DFT results

[r²SCAN+rVV10 with HSE06 band edges] I41/a CaWO4(001) on Pm-3m LaAlO3(100): valence band offset ΔE_v (positive if lower in LaAlO₃) = -1.25 eV, conduction band offset ΔE_c (positive if lower in LaAlO₃) = -0.53 eV
[r²SCAN with HSE06 band edges] β-Ga₂O₃(100) covered by RhSb (remark: this method failed its lab check): n-type barrier height = 1.06 eV, p-type barrier height = 3.13 eV
[r²SCAN+rVV10] BiTaO₄(100)/Li₃PO₄(100): ideal work of separation = 0.75 J/m², shortest distance across the interface = 1.84 angstrom, interfacial dipole = 0.62 eV
[r²SCAN+rVV10 with HSE06 band edges] P63mc CdSe(10-10) on P4/nmm BaHCl(001): valence band offset ΔE_v (positive if lower in BaHCl) = 0.29 eV, conduction band offset ΔE_c (positive if lower in BaHCl) = -2.69 eV
[HSE06] substitutional F on the O site at the Pt(110)/β-Ga₂O₃(100) interface, 1.89×10¹⁴ cm⁻² (remark: a lone dopant may differ; an idealized interface; the same calculation in r2SCAN failed its lab check on Si and Ge): substitutional impurity energy on the O site in bulk β-Ga₂O₃, relative to the main interface site = 1.58 eV, relative energy of the substitutional impurity on the O site in the 5th atomic layer of β-Ga₂O₃ (main interface site = 0) = 0.64 eV, ΔE(X_O, 1st atomic layer of β-Ga₂O₃) vs. main interface site = 0.00 eV
[r²SCAN with HSE06 band edges] Ga₂AsP(001) covered by PdTe₂ (remark: this method failed its lab check): n-type barrier height = 1.10 eV, p-type barrier height = 0.71 eV
[a dielectric-dependent hybrid + spin-orbit coupling] interface of KTa₀.₅Sb₀.₅O₃ with LaGaO₃ on LaGaO₃(001) (remark: this method failed a lab check: barrier for electrons): conduction band offset ΔE_c (positive if lower in KTa₀.₅Sb₀.₅O₃) = 0.727 eV
[r²SCAN+rVV10 with HSE06 band edges] SiC(111)B [F-43m] on a BP(111)A substrate, coincidence cell 3 (remark: not checked against measurements): valence band offset ΔE_v (positive if lower in BP) = -1.84 eV, conduction band offset ΔE_c (positive if lower in BP) = -1.57 eV
[r²SCAN+rVV10] ML SnSe₂ contacted by Ta₂Se: unrelaxed work of separation W_sep = 0.436 J/m², monolayer–substrate separation = 3.042 angstrom, contact work function = 3.747 eV, change in E_vac after adding the 2D layer = 1.422 eV
[r²SCAN+rVV10] Si₂N₂O(110)/Bi₂O₃(010): ideal work of separation = 1.57 J/m², shortest distance across the interface = 1.62 angstrom, interfacial dipole = 1.26 eV
[r²SCAN+rVV10] GaP(110)/K₂SiF₆(110): ideal work of separation = 0.32 J/m², shortest distance across the interface = 2.23 angstrom, interfacial dipole = 0.87 eV
[r²SCAN with HSE06 band edges] AlAs(001) covered by TaSi₂ (remark: this method failed a lab check: a barrier's change between two contacts on one III–V crystal; this method failed a lab check: a barrier's change between two nitrides or other such compounds on Si or Ge): n-type barrier height = 0.84 eV, p-type barrier height = 1.15 eV